We ran PET-MAD-S 1.6 (machine-learned potential) on BaAg2 (P6/mmm) and found that its energy of formation is -0.29 eV/atom.